Computed values

With PET-OMat-S (machine-learned potential), we obtain for the Eu-Ag-In compound Eu<sub>6</sub>AgIn (P-6m2) (remark: without LO-TO splitting) a top zone-centre optical mode of 98 cm^-1.